Ga₆P₃As₂Sb (P3m1) by HSE => CBM effective mass 0.18 m₀
BiP₃S₂Te₄ (R3m) by HSE06+D3(BJ) => mean atomic volume 23 Å³ per atom
Be4S3O (P-43m) by r²SCAN => mean atomic volume 12 Å³ per atom
AcSCl (F4̄3m), ε_biax = -0.5% in the (111) plane by HSE => calculated band gap Eg 4.8 eV
Sr₃Sc₄O₉ (R3̄) by MACE-MPA-0 (machine-learned potential) => bulk modulus K 129 GPa
Cs₂Hg₃Hf₂S₈ (P1̄) by r²SCAN (remark: without LO-TO splitting) => highest phonon wavenumber at q = 0 (without LO–TO splitting) 377 1/cm
In2Al5As4Bi3 (R3m), +1.6% uniaxial strain along [1-100] by GGA-PBEsol => mean atomic volume 28 Å³ per atom
SrCaW2O8 (I-4) by r²SCAN => highest phonon frequency at q = 0 for the cell used in the calculation 932.4 1/cm, SrWO₄–CaWO₄ mixing energy (I41/a endmembers as reference) 8.438 meV/atom
Cs2Y2S3Te (P3m1), -3% biaxial strain in the (0001) plane by r²SCAN (remark: without LO-TO splitting) => highest phonon wavenumber at q = 0 (without LO–TO splitting) 305 1/cm
TaAl (P-6m2) by vdW-DF => E_f -0.2 eV per atom [expt.: TaAl (phase not stated): formation enthalpy = -19.2 kcal/mol, or -0.416 eV/atom (298 K)]
Hf₂ZrTa₃Fe₆ (Cmmm) by PET-OMat-S (machine-learned potential) (remark: without LO-TO splitting) => highest phonon wavenumber at q = 0 (without LO–TO splitting) 224 1/cm
BaSrLa₂Au₄Sn₄ (C2/m) by GGA-PBEsol => mean atomic volume 27 Å³ per atom
Nb3W5 (C2) by WC => density of states N(E) averaged over approximately EF ± 0.2 eV 0.472 states/eV per atom
CaMg₂Ag₄ (I4/mmm) by r2SCAN+rVV10 => E_f -0.2 eV per atom
Pb₄O₂SBr₂ (C2/m) by MACE-MPA-0 (machine-learned potential) (remark: without LO-TO splitting) => highest phonon wavenumber at q = 0 (without LO–TO splitting) 404 1/cm
Al₅N₂AsSb₂ (R3m) by HSE => density of states N(E) averaged over approximately EF ± 0.2 eV 0.202 states/eV per atom
Cd₂Zn₃S₄Te (R3m) by DFT-LDA => mean atomic volume 22 Å³ per atom
NbPd₂ (C2/m) by GGA-PBEsol => mean atomic volume 15 Å³ per atom
MoW₂N₆ (C222), 1 GPa by r²SCAN (remark: without LO-TO splitting) => highest phonon wavenumber at q = 0 (without LO–TO splitting) 1200 1/cm
TeSe2 (C2/m), +2% uniaxial strain along [001] by rVV10 => strain-induced change in total energy 1.695 meV/atom, applied uniaxial stress (σ > 0 for tension) 0.981 GPa
ScHfN2 (P63/mmc) by HISS => calculated band gap Eg 0.0 eV
Ba₂LaTaO₆ (R3̄), ε_[11̄00] = +2.4%, uniaxial by HSE (remark: doubtful: the cells may differ in a second way, such as a distortion that only some of them made, so their differences needn't come from the stated change) => calculated band gap Eg 5.1 eV
cubic trisodium antimonide, ε_biax = +1.5% in the (001) plane by N12-SX => calculated band gap Eg 0.9 eV [expt.: Na3Sb (hexagonal, P63/mmc): band gap = 1.1 eV (n-type photocathode)]
CsCl-type cobalt monosilicide by HSE => mean atomic volume 11 Å³ per atom
CaSc₃ (P6̄m2) by AM05 => density of states N(E) averaged over approximately EF ± 0.2 eV 1.828 states/eV per atom, mean magnitude of the group velocity on the Fermi surface 1.248 10⁵ m/s
Ti₂MoPd (Fm3̄m) by GGA-PBEsol => mean atomic volume 15 Å³ per atom
TiCu₃ (Pmmn), ε_[100] = -1%, uniaxial by SG4 => mean atomic volume 12 Å³ per atom
As2SSe2 (R-3m), +3% biaxial strain in the (0001) plane by r2SCAN+D3(BJ) => strain perpendicular to the (0001) plane -2.748 %
Au₂AgZn (P4/mmm), 12 GPa by HISS => mean atomic volume 15 Å³ per atom
wurtzite carborundum, +1.5% [11̄00]/[0001] shear strain by GGA-PBEsol => lowest zone-center optical phonon frequency (negative if imaginary) 253.2 1/cm, κl,avg (300 K) 489.5 W/m-K, lattice contribution to the thermal conductivity normal to the c axis at room temperature 510.4 W/m-K, lattice thermal conductivity κL along c at room temperature 447.6 W/m-K, orientation-averaged phonon thermal conductivity at room temperature for isotopically pure material 553.5 W/m-K [expt.: unstrained SiC (4H, P63mc): thermal conductivity = 345 W/(m K) (single crystal, along c, 300 K, semi-insulating); unstrained SiC (6H, P63mc): thermal conductivity = 5 W/(cm K), or 500 W/(m K) (300 K), thermal conductivity = 4.9 W/(cm K) (in the basal plane, 298 K)]
ReCrB₂ (Amm2) by RPA@r2SCAN => E_f -0.3 eV per atom
K₂Ba₂BiSb (P4̄m2), ε_biax = -0.75% in the (100) plane by GGA-PBEsol (remark: doubtful) => total (electronic + ionic) dielectric constant 10